DFT results

Calculations on Co6Zr5Mg in Immm, No. 71 with r²SCAN yield an elastic stiffness C44 of 71.2 GPa, an elastic stiffness C55 of 78.1 GPa and an elastic stiffness C66 of 70.9 GPa.
With r²SCAN, we obtain for Zn5CuSc6 in Cmmm, No. 65 an elastic stiffness C44 of 70.2 GPa, an elastic stiffness C55 of 71.5 GPa and an elastic stiffness C66 of 28.0 GPa.
Calculations on Sn2Zn4Ca3 in C2/m, No. 12 with r²SCAN yield an elastic stiffness C11 of 91.2 GPa, an elastic stiffness C12 of 33.0 GPa, an elastic stiffness C13 of 20.4 GPa, an elastic stiffness C22 of 124 GPa, an elastic stiffness C23 of 26.6 GPa and an elastic stiffness C33 of 87.4 GPa.
Calculations on Ba2BiPdO6 in C2/m with r²SCAN yield an elastic stiffness C46 of 8.3 GPa.
Calculations on Al3PdIr2Sc3 in P-62m, No. 189 with r²SCAN yield an elastic stiffness C11 of 158 GPa, an elastic stiffness C12 of 132 GPa, an elastic stiffness C13 of 125 GPa, an elastic stiffness C33 of 155 GPa and an elastic stiffness C44 of 60.8 GPa.
Calculations on CaY3Pd4 in P4/mmm with r²SCAN yield an elastic stiffness C11 of 129 GPa, an elastic stiffness C12 of 66.0 GPa, an elastic stiffness C13 of 61.3 GPa, an elastic stiffness C33 of 130 GPa, an elastic stiffness C44 of 29.4 GPa and an elastic stiffness C66 of 36.5 GPa.
Calculations on ordered Mg0.5Zn2.5Hf2 in P4/mmm, No. 123 with r²SCAN yield an elastic stiffness C11 of 133 GPa, an elastic stiffness C12 of 90.1 GPa, an elastic stiffness C13 of 92.2 GPa, an elastic stiffness C33 of 130 GPa, an elastic stiffness C44 of 68.8 GPa and an elastic stiffness C66 of 82.5 GPa.
Calculations on InB3O6 in C2, No. 5 with r²SCAN yield an elastic stiffness C46 of -4.1 GPa.
Calculations on Bi2InCa3N in Immm, No. 71 with r2SCAN+rVV10 yield an elastic stiffness C44 of 11.4 GPa, an elastic stiffness C55 of 11.4 GPa and an elastic stiffness C66 of 45.5 GPa.
Calculations on Ni4MnEr in F-43m, No. 216 with r²SCAN yield an elastic stiffness C11 of 225 GPa, an elastic stiffness C12 of 117 GPa and an elastic stiffness C44 of 72.9 GPa.
Calculations on FrOCN in Ima2, No. 46 with r²SCAN yield an elastic stiffness C11 of 29.9 GPa, an elastic stiffness C12 of 12.6 GPa, an elastic stiffness C13 of 12.2 GPa, an elastic stiffness C22 of 26.3 GPa, an elastic stiffness C23 of 14.2 GPa and an elastic stiffness C33 of 26.6 GPa.
Calculations on MgRh3(SO4)6 in R3 with r²SCAN yield an elastic stiffness C15 of 5.6 GPa.
With r²SCAN, we obtain for AgPt3Ba2Ge4 in P-4m2, No. 115 an elastic stiffness C11 of 151 GPa, an elastic stiffness C12 of 54.5 GPa, an elastic stiffness C13 of 75.3 GPa, an elastic stiffness C33 of 126 GPa, an elastic stiffness C44 of 45.4 GPa and an elastic stiffness C66 of 23.2 GPa.
With r²SCAN, we obtain for RhOF in P2_1, No. 4 an elastic stiffness C44 of 64.2 GPa, an elastic stiffness C55 of 56.8 GPa, an elastic stiffness C66 of 128 GPa, an elastic stiffness C15 of 1.9 GPa, an elastic stiffness C25 of -3.4 GPa and an elastic stiffness C35 of -5.7 GPa.
With r2SCAN+rVV10, we obtain for C10H5Cl2NO2 in P-1, No. 2 an elastic stiffness C44 of 9.0 GPa, an elastic stiffness C55 of 8.1 GPa, an elastic stiffness C66 of 7.2 GPa, an elastic stiffness C14 of 0.6 GPa, an elastic stiffness C15 of 0.5 GPa and an elastic stiffness C16 of -1.1 GPa.
With r²SCAN, we obtain for MgY4La in P4/mmm, No. 123 an elastic stiffness C11 of 71.8 GPa, an elastic stiffness C12 of 12.5 GPa, an elastic stiffness C13 of 30.7 GPa, an elastic stiffness C33 of 52.3 GPa, an elastic stiffness C44 of 38.5 GPa and an elastic stiffness C66 of 27.0 GPa.
With r2SCAN+rVV10, we obtain for AgAu2F8 in P-1 an elastic stiffness C44 of 10.1 GPa, an elastic stiffness C55 of 8.8 GPa, an elastic stiffness C66 of 7.0 GPa, an elastic stiffness C14 of -0.2 GPa, an elastic stiffness C15 of -1.3 GPa and an elastic stiffness C16 of -0.6 GPa.
With r²SCAN, we obtain for PtZrSi2 in Cmcm, No. 63 an elastic stiffness C44 of 82.2 GPa, an elastic stiffness C55 of 89.0 GPa and an elastic stiffness C66 of 89.6 GPa.
With r²SCAN, we obtain for Ti4TaIr in C2/m an elastic stiffness C11 of 270 GPa, an elastic stiffness C12 of 125 GPa, an elastic stiffness C13 of 105 GPa, an elastic stiffness C22 of 239 GPa, an elastic stiffness C23 of 127 GPa and an elastic stiffness C33 of 248 GPa.
Calculations on La4IrPtAu2 in P2/m with r²SCAN yield an elastic stiffness C44 of 33.9 GPa, an elastic stiffness C55 of 33.5 GPa, an elastic stiffness C66 of 27.4 GPa, an elastic stiffness C15 of -11.3 GPa, an elastic stiffness C25 of 11.2 GPa and an elastic stiffness C35 of -0.2 GPa.
Calculations on LaY3Mg in C2/m with r²SCAN yield an elastic stiffness C46 of -2.5 GPa.
With r2SCAN+rVV10, we obtain for AuSO4 in P-1 an elastic stiffness C24 of -6.6 GPa, an elastic stiffness C25 of 5.0 GPa, an elastic stiffness C26 of 1.5 GPa, an elastic stiffness C34 of -10.7 GPa, an elastic stiffness C35 of 9.2 GPa and an elastic stiffness C36 of -10.8 GPa.
With r²SCAN, we obtain for Ba6Fe8S15 in I4/m an elastic stiffness C11 of 81.4 GPa, an elastic stiffness C12 of 26.1 GPa, an elastic stiffness C13 of 30.8 GPa, an elastic stiffness C33 of 78.0 GPa, an elastic stiffness C44 of 25.7 GPa and an elastic stiffness C66 of 17.0 GPa.
Calculations on V5P4 in I4/m with r²SCAN yield an elastic stiffness C11 of 216 GPa, an elastic stiffness C12 of 127 GPa, an elastic stiffness C13 of 64.2 GPa, an elastic stiffness C33 of 201 GPa, an elastic stiffness C44 of 118 GPa and an elastic stiffness C66 of 87.4 GPa.
With r²SCAN, we obtain for MoVNb14 in P4/mmm, No. 123 an elastic stiffness C11 of 262 GPa, an elastic stiffness C12 of 132 GPa, an elastic stiffness C13 of 131 GPa, an elastic stiffness C33 of 258 GPa, an elastic stiffness C44 of 20.7 GPa and an elastic stiffness C66 of 13.0 GPa.
With r2SCAN+rVV10, we obtain for WTe3 in P21/c an elastic stiffness C11 of 43.5 GPa, an elastic stiffness C12 of 23.9 GPa, an elastic stiffness C13 of 26.8 GPa, an elastic stiffness C22 of 118 GPa, an elastic stiffness C23 of 37.5 GPa and an elastic stiffness C33 of 94.1 GPa.
Calculations on Zn2Ta in P6_3/mmc, No. 194 with r²SCAN yield an elastic stiffness C11 of 305 GPa, an elastic stiffness C12 of 92.6 GPa, an elastic stiffness C13 of 99.4 GPa, an elastic stiffness C33 of 323 GPa and an elastic stiffness C44 of 102 GPa.
With r2SCAN+rVV10, we obtain for Ca5BaTe6 in C2/m, No. 12 an elastic stiffness C11 of 71.0 GPa, an elastic stiffness C12 of 20.5 GPa, an elastic stiffness C13 of 27.4 GPa, an elastic stiffness C22 of 70.8 GPa, an elastic stiffness C23 of 27.2 GPa and an elastic stiffness C33 of 64.0 GPa.
With r²SCAN, we obtain for Zr6GaN4 in Cmcm, No. 63 an elastic stiffness C11 of 302 GPa, an elastic stiffness C12 of 140 GPa, an elastic stiffness C13 of 137 GPa, an elastic stiffness C22 of 310 GPa, an elastic stiffness C23 of 129 GPa and an elastic stiffness C33 of 321 GPa.
Calculations on IrNi2Mg in Cmmm, No. 65 with r²SCAN yield an elastic stiffness C11 of 296 GPa, an elastic stiffness C12 of 186 GPa, an elastic stiffness C13 of 99.2 GPa, an elastic stiffness C22 of 242 GPa, an elastic stiffness C23 of 158 GPa and an elastic stiffness C33 of 343 GPa.
With r²SCAN, we obtain for clinoenstatite (MgSiO3) in P2_1/c, No. 14 an elastic stiffness C11 of 256 GPa, an elastic stiffness C12 of 83.9 GPa, an elastic stiffness C13 of 76.6 GPa, an elastic stiffness C22 of 185 GPa, an elastic stiffness C23 of 56.2 GPa and an elastic stiffness C33 of 206 GPa.
Calculations on CuZnP2O7 in P-1 with r²SCAN yield an elastic stiffness C45 of -5.7 GPa, an elastic stiffness C46 of 8.4 GPa and an elastic stiffness C56 of -3.5 GPa.